Simulation summary

- interface between NiSi and ZnTe (001): r2SCAN with HSE06 band edges (remark: this method failed a lab check: a barrier's change between two contacts on one III–V crystal; this method failed a lab check: a barrier's change between two nitrides or other such compounds on Si or Ge) electron barrier 1.31 eV, hole barrier 0.65 eV
- ZrO2 (101) (tetragonal zirconia type) with a Ni (111) overlayer: r2SCAN+rVV10 with HSE06 band edges electron barrier 1.93 eV; vs experiment: Ni on ZrO2: Schottky barrier for electrons = 3.2 eV (ALD film on (100) Si, internal photoemission)
- Ti5Si3(0001)//Si0.5Ge0.5(111) interface, Se on Ge/Si site, sheet concentration of 1.88×10¹⁴ atoms/cm²: r2SCAN (remark: another sort of site lies lower; a lone dopant may differ; an idealized interface; this method failed its lab check) electron barrier 0.45 eV, hole barrier 0.15 eV
- largely disordered VZr on amorphous Al2O3 with 7 O/nm² between them: r2SCAN (remark: a learned potential made the glass; this method failed its lab check) effective work function 3.866 eV
- ZrTe (10-11)/Ti3Al (0001) interface: r2SCAN+rVV10 work of separation 3.11 J/m², shortest distance across 2.69 Å, contact potential -1.14 eV
- As_Si at the Mo(110)/4H-SiC(0001) interface, sheet concentration of 1.22×10¹⁴ atoms/cm²: HSE06 (remark: a lone dopant may differ; an idealized interface; the same calculation in r2SCAN failed its lab check on Si and Ge) shift of the electron barrier (doped less clean) -0.07 eV
- HgCdO2 (100)/MgSiAs2 (110) interface: r2SCAN+rVV10 work of separation 1.31 J/m², shortest distance across 1.61 Å, interface dipole -0.26 eV
- Cc Ga2Se3(010) on Pn-3m SiC2N4(110): r2SCAN+rVV10 work of separation 0.40 J/m², shortest distance across 1.90 Å, interface dipole -1.39 eV
- Au on amorphous HfO2: r2SCAN (remark: a learned potential made the glass; this method failed a lab check: effective work function on HfO₂) effective work function 4.922 eV
- film of LaPd3 (110) on MnTiO3 (10-14): r2SCAN+rVV10 with HSE06 band edges (remark: this method failed a lab check: a barrier's change between two metals on one substrate) electron barrier 0.88 eV, hole barrier 2.48 eV
- Pd3Sn on 4H-SiC(000-1): r2SCAN with HSE06 band edges (remark: this method failed its lab check) electron barrier 1.23 eV, hole barrier 1.90 eV
- F-43m GaP(110) on F-43m BeTe(110): r2SCAN+rVV10 work of separation 1.58 J/m², shortest distance across 2.15 Å, interface dipole 0.18 eV
- Lu3Si5 on Si(110), with segregated S: r2SCAN with HSE06 band edges (remark: this method failed its lab check) electron barrier 0.72 eV, hole barrier 0.40 eV
- interface between V2Ga5 and 4H-SiC (0001): r2SCAN interface energy 1.74 J/m²
- Fm-3m Ir(100) on I4/mcm Cr5B3(001): r2SCAN+rVV10 work of separation 7.33 J/m², shortest distance across 2.44 Å, contact potential 1.32 eV
- film of In (101) on AgInS2 (101): r2SCAN+rVV10 with HSE06 band edges (remark: this method failed a lab check: a barrier's change between two metals on one substrate) electron barrier 0.17 eV, hole barrier 1.28 eV